DFT results

## 4H-SiC, substitutional iron on the carbon site (Fe<sub>C</sub>), polytype 4H, Fe relaxed away from the quasi-cubic C position, resembling a vacancy–interstitial pair, 1×10²⁰ neutral defects per cm³
HSE06 (partly with r²SCAN force constants) + T-matrix and Boltzmann transport results
remark: the same calculation in r2SCAN missed its lab check; from a small supercell, whose images affect the defect strongly
lattice thermal conductivity at 300 K (perpendicular to c): 168 W/(m K)
lattice thermal conductivity at 300 K (along c): 155 W/(m K)

## α-cristobalite SiO<sub>2</sub>(101) surface with 4.9 single silanol groups per nm², Hf atom (in C12H15HfO; bonded to O and 10 C, and to O of the surface) of the adsorbed product of the step O-Hf(MeCp)2(OMe)* + H2O → O-Hf(MeCp)2(OH)* + MeOH (earlier: Hf(MeCp)2Me(OMe) binds at O-H and loses Me as CH4), adsorbed at an areal density of 0.61/nm²
r²SCAN+rVV10 results
remark: the product may have lower forms
bond length Hf-O: 2.04 Å
shortest bond length Hf-C: 2.48 Å
longest bond length Hf-C: 2.57 Å
bond length Hf-O (to the surface): 1.98 Å
height above the adsorbate-free surface's top heavy atom: 2.0 Å

## the gas-phase reaction SiCl(CH3)3 + Si(NH2)4 → Si(CH3)3(NH2) + SiCl(NH2)3, second reactant: a molecular model of an amino group; surface modeled: silicon nitride
PW6B95-D3(BJ)//ωB97X-D3(BJ) results
remark: not checked against measurements
transition-state enthalpy at 298 K (relative to the separated reactants, singlet path, step 1 of 2): 70.9 kJ/mol

## adsorbate-free Mo (110) facet, surface Mo atom (bonded to 10 Mo, and to 2 Si of the adsorbate; 0.2 Å above the adsorbate-free surface's top heavy atom) beside the adsorbed product of the step Si2H6 → SiH3* + SiH3*, adsorbed at an areal density of 0.89/nm²
RPBE ΔSCF on r²SCAN+rVV10 geometries results
remark: its lab check passed, but had no case like this; the product may have lower forms
core-level Mo 3d5/2 binding energy (from the Fermi level, calibrated to one measured line): 227.71 eV
core-level Mo 3d5/2 binding-energy shift (relative to the substrate's own line): -0.19 eV

## isolated neutral He–Pb atom pair, lowest electronic state found, relative to the separated-atom limit
scalar-relativistic PBE0 results
remark: not checked against measurements; lacks spin-orbit coupling, which matters here
interaction energy (2 Å apart): 0.473 eV
interaction energy (2.2 Å apart): 0.192 eV
interaction energy (2.4 Å apart): 0.067 eV
interaction energy (2.6 Å apart): 0.014 eV

## otherwise hydrogen-saturated 2×1 silicon (001) surface, band of the antisymmetric Si-H stretch of SiH2 bonded to Cl and Ge (one mode per cell) at the reacting site after the step SiH2Cl2(g) → SiH2Cl* + Cl* (at the two atoms of one dimer (bare Si and bare Ge)), slab model with a cell area of 2.4 nm²
r²SCAN+rVV10 results
remark: the product may have lower forms
mean length of the stretching bonds: 1.484 Å
Cartesian force constant between the bond's two atoms (along the bond): 16.8 eV/Å²

## amorphous InGaZnO4, Ga atom (neighbours O at 1.83, 1.83, 1.86 and 1.89 Å; nearest metal Zn at 2.92 Å; 4.07 Å from the defect) at interstitial H (charge 0; as H on metal; nearest metals Zn at 1.8 Å, Zn at 2.7 Å, Ga at 3.0 Å, Ga at 3.3 Å and Ga at 3.3 Å)
LAK on r²SCAN geometries results
remark: a learned potential made the glass; the isotropic part lacks core polarization; this form is never the stable one in HSE06
isotropic ⁶⁹Ga hyperfine coupling: 2.0 MHz
principal ⁶⁹Ga hyperfine value (smallest in size): -1.4 MHz
principal ⁶⁹Ga hyperfine value (middle in size): -2.4 MHz
principal ⁶⁹Ga hyperfine value (largest in size): 9.7 MHz

## tetragonal (P42/nmc) ZrO<sub>2</sub>:Sr with Sr at a cation-site fraction of 3.12% and compensating V_O at an O-site fraction of 1.56%, in-plane lattice fixed to the polar phase's (111) plane at 0% biaxial strain, most stable orientation of this phase, one Zr<sub>31</sub>SrO<sub>63</sub> special quasirandom structure
r²SCAN+rVV10 results
effective coordination number of Sr: 7.2
mean bond length of Sr: 2.472 Å
effective coordination number of Zr: 6.6
mean bond length of Zr: 2.151 Å
effective coordination number of O: 3.3
mean bond length of O: 2.154 Å

## InHg (No. 166), r2SCAN-relaxed structure
r²SCAN + Boltzmann transport with a constant mean free path results
remark: this method missed its lab check; the bands' parts of the mean Hall coefficient nearly cancel, so unequal scattering could change even its sign
ordinary weak-field Hall coefficient at 295 K (negative if electron-like) (field along a): -0.384 ×10⁻¹⁰ m³/C
ordinary weak-field Hall coefficient at 295 K (negative if electron-like) (field along c): -0.403 ×10⁻¹⁰ m³/C
ordinary weak-field Hall coefficient at 295 K (negative if electron-like) (averaged over directions): -0.391 ×10⁻¹⁰ m³/C

## a regular In-O bond near the interface of amorphous HfO2 on amorphous In2O3, 1.1 Å into the amorphous In2O3 from interface 2, total charge 0, reaction: In-O + H2 → In-H + H-O
HSE06 + transition-state theory with a kT/h prefactor results
remark: one path at one site in one model; an end point may not be fully relaxed; not checked against measurements
log10 of the zero-point-corrected forward rate per second (at 125 °C): 10.8
log10 of the zero-point-corrected forward rate per second (at 400 °C): 11.9
log10 of the zero-point-corrected reverse rate per second (at 125 °C): 5.5
log10 of the zero-point-corrected reverse rate per second (at 400 °C): 8.8

## a-HfO<sub>2</sub> (6.7 OH/nm²), reaction O-[C4H12NSi]* + Hf(OtBu)4 → O-Hf(OtBu)3* + [C4H12NSi]OtBu (Hf(OtBu)4 = tetrakis(tert-butoxo)hafnium) at a full inhibitor layer of bis(dimethylamino)dimethylsilane (bound by SiMe2(NMe2)2 + H* → SiC4H12N* + C2H7N; 1.7 per nm²), less one molecule per cell,, 1.19 nm² periodic slab model
optB88-vdW//r²SCAN+rVV10 results
remark: not checked against measurements; from a constrained structure, not a true saddle; one patch of a glass that a learned potential made
transition-state energy (relative to the separated reactants): -0.38 eV

## Pd(110) substrate with a pseudomorphic Os coating, 2 ML film
r²SCAN+rVV10 results
remark: the slab's magnetism may be an artefact
work function: 4.81 eV
shortest distance from the first layer to substrate Pd: 2.83 Å
Bader charge per atom of the first layer: 0.08 e
magnitude of the top layer's Hirshfeld spin moment per atom: 0.05 μB
top layer's d-band centre relative to the Fermi level: -1.61 eV

## Pt2Si (I4/mmm), 0.2 at.% excess Si
RPBE + transition-state theory with r²SCAN vibrations results
remark: the same calculation in r2SCAN missed its lab check on diffusion in compounds; a lower path may exist
Arrhenius activation energy at 300 °C of the net-transport (not tracer) diffusivity of whole formula units (along c): 1.79 eV
log10 of the net-transport (not tracer) diffusivity of whole formula units in cm²/s at 100 °C (along c): -26.9
log10 of the net-transport (not tracer) diffusivity of whole formula units in cm²/s at 300 °C (along c): -18.4
log10 of the net-transport (not tracer) diffusivity of whole formula units in cm²/s at 400 °C (along c): -16.1

## gaseous Mg(CF3)Cl, name: chloro(trifluoromethyl)magnesium
CCSD(T)//ωB97X-D3(BJ) results
remark: not checked against measurements
vertical ionization energy: 11.18 eV
adiabatic ionization energy: 10.05 eV
vertical electron affinity: 0.44 eV
adiabatic electron affinity: 1.23 eV
anion vertical detachment energy: 1.99 eV

## adsorbate-free Ir (111) facet, C atom (in C14H17Ru; bonded to 3 H and C; 4.9 Å above the adsorbate-free surface's top heavy atom) of reacted Ru(EtCp)2 (split into C14H17Ru (on Ir) and H (on Ir)), adsorbed at an areal density of 0.98/nm²
r²SCAN on r²SCAN+rVV10 geometries results
remark: other products may be lower; the hole is probably overscreened in this small cell; a charge-transfer final state, so the main line may lie higher
Bader charge of C (with the core hole, counting its charge): -1.11 e
adsorbate's gain of Bader electrons with the core hole (which overstates the charge transfer): 0.74

## CH<sub>2</sub>NH<sub>2</sub>(ads) → CH<sub>2</sub>(ads) + NH<sub>2</sub>(ads) on mixed-terminated (Al/Sc) Al<sub>3</sub>Sc(111)
harmonic transition-state theory on r²SCAN+rVV10//rev-vdW-DF2 results
remark: the same calculation in rev-vdW-DF2 missed its lab check on barriers
log10 of the forward rate constant in s⁻¹ (200 °C): 1.1
log10 of the forward rate constant in s⁻¹ (300 °C): 3.2
log10 of the forward rate constant in s⁻¹ (400 °C): 4.7
log10 of the backward rate constant in s⁻¹ (300 °C, per site at unit coverages): -7.9

## bare Ru(0001), reaction aniline → NHPh* + H* (dissociative adsorption), 1.01 nm² cell
r²SCAN+rVV10 results
remark: this method missed its lab check on barriers
activation barrier (from the adsorbed state): 0.95 eV
transition-state energy (relative to the separated reactants): -2.53 eV
reverse barrier: 0.68 eV

## the gas-phase reaction [Ba(OiPr)2]2 → 2 Ba(OiPr)2
ωB97M-V//PBE0-D3(BJ) results
remark: not checked against measurements
dissociation enthalpy at 298 K: 222.2 kJ/mol
Gibbs energy of reaction at 298 K and 1 bar: 153 kJ/mol
Gibbs energy of reaction at 500 K and 1 bar: 105 kJ/mol
Gibbs energy of reaction at 700 K and 1 bar: 56 kJ/mol

## Cl⁻ formation from gaseous NbCl<sub>5</sub>(PH<sub>3</sub>) by electron-induced ion-pair dissociation, leaving NbCl<sub>4</sub>(PH<sub>3</sub>)⁺
B2GP-PLYP-D3(BJ)//ωB97X-D3(BJ) results
remark: not checked against measurements
thermochemical threshold energy at 0 K: 6.81 eV

## ordered Ge<sub>0.25</sub>Si<sub>0.75</sub> (No. 115), substitutional lithium on the germanium site (Li<sub>Ge</sub>), chemically ordered alloy, growth conditions giving the lowest formation energy, Δμ(Li) = -0.6 eV, Δμ(Ge) = 0 eV with respect to elemental Li and Ge
r²SCAN with HSE06 band edges results
remark: not checked against measurements
formation energy with Fermi level at valence band top (charge -1): 4.36 eV
formation energy with Fermi level at valence band top (charge -2): 5.16 eV

## a-TiO<sub>2</sub> (4.1 OH/nm²), MoOF4 adsorbed, 1.46 nm² periodic slab model
ωB97M-V//r²SCAN+rVV10 results
remark: not checked against measurements; one patch of a glass that a learned potential made
molecular adsorption energy (negative if bound): -1.44 eV

## otherwise clean GaN(10-10), band of the Ga-H stretch of GaH bonded to three N (one mode per cell) at the reacting site before the step H* + H* → H2(g) (at two bonded surface atoms (Ga-H and N-H)), slab model with a cell area of 1.3 nm²
r²SCAN+rVV10 results
harmonic wavenumber: 1985 cm-1
anharmonic wavenumber (Morse estimate): 1914 cm-1
harmonic wavenumber with D in place of H: 1413 cm-1

## Br atom loss from gaseous RuCl3Br to form RuCl3
ωB97M-V//ωB97X-D3(BJ) results
remark: not checked against measurements; a ground state's spin is unsure
bond dissociation energy at 0 K: 1.82 eV

## amorphous Al2O3 with 7.2 OH per nm², reaction [C2H2N3]H* + MoCl5 → [C2H2N3]MoCl4* + HCl at a full inhibitor layer of 1,2,4-triazole (bound by triazole + OH* → C2H2N3* + H2O; 2.7 per nm²), less one molecule per cell,, 1.11 nm² cell, gas at 10 Pa
transition-state theory on HSE06-D3(BJ)//r²SCAN+rVV10 results
remark: not checked against measurements; an unconfirmed saddle; one patch of a glass that a learned potential made; the slab has a lower form; with estimated vibrations
log10 of the net rate per site in s⁻¹, ignoring competing reactions (250 °C): -18.6
log10 of the net rate per site in s⁻¹, ignoring competing reactions (400 °C): -11.9
log10 of the net rate per site in s⁻¹, ignoring competing reactions (550 °C): -9.7

## H-atom loss on electron ionization of gaseous GeH<sub>3</sub>(NiPr<sub>2</sub>) (products: GeH<sub>2</sub>(NiPr<sub>2</sub>)⁺ + H + 2 e⁻)
ωB97M-V//ωB97X-D3(BJ) results
remark: not checked against measurements
thermochemical threshold energy at 0 K: 9.49 eV

## adsorbate-free Cu (111) facet, C atom (bonded to 2 H and 2 C; one of 2 alike) of intact adsorbed tricarbonyl(1,3-cyclohexadiene)ruthenium, adsorbed at an areal density of 1.14/nm²
r²SCAN on r²SCAN+rVV10 geometries results
remark: at best metastable, as a reacted form is lower; the hole is probably overscreened in this small cell; a charge-transfer final state, so the main line may lie higher
Bader charge of C (with the core hole, counting its charge): -1.06 e
adsorbate's gain of Bader electrons with the core hole (which overstates the charge transfer): 0.74

## gas-phase reaction TaCl4(OEt) → TaCl4(OH) + C2H4
transition-state theory on ωB97M(2)//PBE0-D3(BJ) results
remark: not checked against measurements
log10 of the high-pressure rate constant in s⁻¹ (200 °C): -7.7
log10 of the high-pressure rate constant in s⁻¹ (300 °C): -3.9
log10 of the high-pressure rate constant in s⁻¹ (400 °C): -1.2

## CoH(PF<sub>3</sub>)<sub>4</sub> + H → Co(PF<sub>3</sub>)<sub>4</sub> + H<sub>2</sub> reaction with all species adsorbed on Al/Co-terminated CoAl(110)
r²SCAN+rVV10//rev-vdW-DF2 results
remark: this method puts whole depositions too far uphill; the slab's lower magnetic state isn't used
reaction energy (each species adsorbed separately): -0.57 eV

## In<sub>2</sub>RhLa (No. 63), after r2SCAN structural relaxation, unit cell with a < c < b
DFT-PBEsol results
ballistic conductance per area (across the (111) plane): 0.381 ×10¹⁵ S/m²

## oxygen vacancy near the a-HfO<sub>2</sub>/a-In<sub>3</sub>GaZn<sub>2</sub>O<sub>8</sub> interface, mixed Hf/Zn coordination (2 Hf, 1 Zn), 2.0 Å inside a-HfO<sub>2</sub> from interface 1
HISS results
remark: one site in one model; one charge is only metastable; the carrier is trapped on other atoms nearby; not converged with the cell's size; a lower structure may be missing; the same calculation in HSE06 missed its lab check
transition level above valence band of amorphous In3GaZn2O8 (+2/+1): 3.56 eV

## TaTiN<sub>2</sub> (No. 141), substitutional molybdenum on the titanium site (Mo<sub>Ti</sub>), ordered phase of the alloy
DFT-r2SCAN results
Bader charge of Mo: 1.19 e
magnetic moment of Mo: 0.0 μB
relaxation volume: 3.1 Å³
shortest Mo-N distance: 2.18 Å
shortest Mo-Ta distance: 2.76 Å

## atomic N on the Si-terminated tetragonal WSi2(112) surface, 1.2 N atoms/nm², most stable site
r²SCAN+rVV10 on rescaled rev-vdW-DF2 geometries results
remark: the same calculation in rev-vdW-DF2 missed its lab check on pure metals
adsorption energy (N taken from gaseous NH3 minus 3/2 H2, negative if exothermic): -0.06 eV